* Au2AgSb [P4/mmm]: PET-MAD-S 1.6 (machine-learned potential) (remark: without LO-TO splitting) top zone-centre optical mode 152 cm-1
* AgGa6Sn [P4/mmm]: PET-MAD-S 1.6 (machine-learned potential) (remark: without LO-TO splitting) top zone-centre optical mode 143 cm-1
* Li2ZnTi3O8 [P213]: GGA-PBEsol (remark: without LO-TO splitting) top zone-centre optical mode 714 cm-1
* W₄V₃ [R-3m]: SevenNet-0 (machine-learned potential) (remark: without LO-TO splitting) top zone-centre optical mode 230 cm-1
* Al₃Mo₅ [Imm2]: PET-OMAD-S (machine-learned potential) (remark: without LO-TO splitting) top zone-centre optical mode 363 cm-1
* NaLi₂AcP₂ [P-3m1]: GGA-PBEsol (remark: without LO-TO splitting) top zone-centre optical mode 379 cm-1
* Ba₄Ge₃O₁₀ [I4/mmm]: rigid-ion Morse (force field) (remark: without LO-TO splitting) top zone-centre optical mode 718 cm-1
* C₁₇Fe₅PtO₁₆ [P-1]: PET-OMat-S+D3(BJ) (machine-learned potential) (remark: without LO-TO splitting) top zone-centre optical mode 2093 cm-1
* MgCu2-type ScNi₂: GGA-PBEsol (remark: without LO-TO splitting) top zone-centre optical mode 339 cm-1
* Y₆Rh₂Al₅SnGe₄ [Amm2]: SevenNet-l3i5 (machine-learned potential) (remark: without LO-TO splitting) top zone-centre optical mode 324 cm-1
* Ta₂CrZn [P4/mmm]: GGA-PBEsol (remark: without LO-TO splitting) top zone-centre optical mode 257 cm-1
* Ta4W5 [C2/m]: PET-OMat-S (machine-learned potential) (remark: without LO-TO splitting) top zone-centre optical mode 190 cm-1